First-principles data

An O atom (bonded to 3 Ga; 2.72 Å from the defect) at interstitial H (charge +1; as a hydroxyl; nearest metals In at 2.3 Å, Zn at 2.4 Å, Zn at 2.4 Å, Ga at 2.7 Å and In at 2.8 Å) in a-InGaZnO₄ obtained at a quenching rate of 3 K ps⁻¹ was studied in r²SCAN (remark: such values missed their lab check; a learned potential made the glass; includes a lasting rearrangement of the glass), where its ¹⁷O C_Q equals 5.10 MHz and its electric-field-gradient (EFG) asymmetry η equals 0.54.

Within r2SCAN+rVV10, zinc- and tin-codoped wurtzite AlN, with 12.5% and 12.5% of cation sites occupied, respectively (relaxed lattice parameters and positions (zero stress), one Al₃₆Zn₆Sn₆N₄₈ SQS, no configurational averaging) is found to have an ε⊥^S (static, E ⊥ c) of 8.89 and a c-axis static dielectric constant, strain-clamped of 10.56.